- diamond cubic Si (Fd-3m), Hf on Si's site: DD-RSH-CAM nearest-neighbour distance dNN of Hf (neighbour: Si), charge +2 2.60 Å, Hf off-site displacement, q = +2 0.89 Å, nearest-neighbour distance dNN of Hf (neighbour: Si), charge +1 2.57 Å, Hf off-site displacement, q = +1 0.85 Å, nearest-neighbour distance dNN of Hf (neighbour: Si), charge 0 2.52 Å, Hf off-site displacement, q = 0 0.89 Å